Simulation summary

Within PET-MAD-S 1.6 (machine-learned potential), Sc2SbS [P-6m2] is found to have a min. optical phonon freq. at Γ (imag. as negative) of 165.3 cm-1.
Within r²SCAN, Lu2PdPtP2 [Cm] is found to have a volume per atom of 18 A^3/atom.
Within r²SCAN+SOC, CaYSe$_{2}$ [R$\bar{3}$m] is found to have a volume per atom of 25 A^3/atom.
Sr2YLaIr [P4/mmm] was studied in r²SCAN-L, where its density of electronic states g(E) within roughly 0.2 eV on either side of the Fermi level equals 1.053 states/eV per atom.
Al$_{3}$PAsSb [Cm] (P = 1 GPa) was studied in GGA-PBEsol, where its volume per atom equals 24 A^3/atom.
Within PET-OMat-S (machine-learned potential), BaSiN$_{2}$ [I$\bar{4}$2d] ((110) in-plane biaxial strain of +2.4%) is found to have a ΔE vs. the undeformed cell of 7.227 meV atom⁻¹ and an average in-plane stress (σ$_{xx}$ + σ$_{yy}$)/2 (tensile > 0) of 3.158 GPa.
Mg$_{3}$CuAl$_{3}$Si$_{2}$ [P$\bar{6}$2m] was studied in rVV10, where its density of electronic states g(E) within roughly 0.2 eV on either side of the Fermi level equals 0.303 states/eV per atom.
ZnY$_{3}$N [Pm$\bar{3}$m] was studied in r²SCAN, where its direction-averaged Drude plasma frequency equals 1.730 eV, its mean ρ$_{0}$ × λ over crystal directions equals 42.81 10⁻¹⁶ Ω m², its Poisson's ratio (Voigt–Reuss–Hill average) equals 0.199, its longitudinal sound speed in the polycrystalline material equals 5.722 km s⁻¹, its v$_{t}$ (polycrystal) equals 3.506 km s⁻¹ and its Debye temperature from elastic constants equals 413.6 K.
Within GGA-PBEsol, Ca$_{2}$CdSe$_{2}$F$_{2}$ [P$\bar{4}$m2] is found to have a static relative permittivity of 13.
Within SevenNet-l3i5 (machine-learned potential), MgPb$_{4}$Se$_{5}$ [C2/m] is found to have a bulk modulus B of 47 GPa.
Within GGA-PBEsol, Dy$_{2}$Ni$_{2}$Te [P$\bar{6}$m2] is found to have a density of electronic states g(E) within roughly 0.2 eV on either side of the Fermi level of 3.404 states/eV per atom, a degree of spin polarisation around E$_{F}$ of -77.45 % and a largest local magnetic moment (spin contribution) of 4.612 μ_B.
Within GGA-PBEsol, PdPt$_{5}$Fe$_{2}$ [I4/mmm] (remark: not the ground state) is found to have a volume per atom of 14 A^3/atom.
Within r²SCAN, SnGe$_{3}$Si$_{6}$ [R3m] ((0001) in-plane biaxial strain of +2.4%) is found to have a lattice parameter a of 4.069 Å, a unit-cell parameter c of 48.34 Å, a ρ$_{calc}$ of 3.629 g cm⁻³, a mean nearest-neighbour distance of 2.407 Å, a shortest Si nearest-neighbour distance of 2.349 Å and a distance from silicon to the furthest atom in its first coordination sphere of 2.537 Å.
Within DD-r²SCANH, CsCdInBr$_{2}$Cl$_{4}$ [C2] is found to have a computed smallest direct gap of 6.437 eV.
Within GGA-PBEsol, V$_{6}$PtMg [Pm$\bar{3}$] is found to have a bulk modulus B of 187 GPa.
Within PBEsol+SOC, FeIn2Si [P63/mmc] is found to have a density of electronic states g(E) within roughly 0.2 eV on either side of the Fermi level of 0.564 states/eV per atom, a largest local magnetic moment (spin contribution) of 0.980 μ_B and a highest atom-resolved orbital moment m$_{L}$ in absolute value of 0.018 μ_B.
Ba$_{2}$SeH$_{2}$ [I4/mmm] was studied in HSE, where its volume per atom equals 24 A^3/atom.
Within SOGGA, La$_{2}$PtSe [R$\bar{3}$m] is found to have a formation enthalpy of -1.4 eV per atom.
Within GGA-PBEsol, Y3Au3Ag3Al2Ga [Imm2] (+3.6% uniaxial strain along [001]) is found to have a lattice parameter a of 4.677 Å, a lattice constant b of 14.05 Å, a unit-cell parameter c of 6.995 Å, a ρ$_{calc}$ of 9.426 g cm⁻³, a mean nearest-neighbour distance of 2.858 Å and a shortest Ag nearest-neighbour distance of 2.842 Å.
Within GGA-PBEsol, LaAu$_{2}$ZnSi$_{2}$ [P$\bar{3}$m1] is found to have a c-axis resistivity scaling figure of merit (ρ$_{0λ}$) of 13.75 10⁻¹⁶ Ω m².
LaAuPb [P63mc] was studied in PET-OMAD-S (machine-learned potential), where its single-crystal elastic constant C44 equals 37.88 GPa, its Poisson's ratio (Voigt–Reuss–Hill average) equals 0.317, its longitudinal sound speed in the polycrystalline material equals 2.899 km s⁻¹, its v$_{t}$ (polycrystal) equals 1.501 km s⁻¹ and its Debye temperature from elastic constants equals 168.0 K.
Fe2Ni4MgHgN2 [I4/mmm] was studied in LDA (remark: doubtful: it includes the strain energy of another functional's geometry), where its alloy formation enthalpy from the P4/mmm parent compounds FeNi$_{2}$HgN and FeNi$_{2}$MgN equals 6.668 meV atom⁻¹.
Within LDA+U, Mg$_{6}$TiO$_{8}$ [Fm$\bar{3}$m] (remark: without LO-TO splitting) is found to have a top zone-centre optical mode of 669 cm-1.
Pd$_{4}$SnBi [F$\bar{4}$3m] (in the unit cell of Ag$_{4}$SnBi) was studied in HSE, where its computed bandgap energy equals 0.0 eV.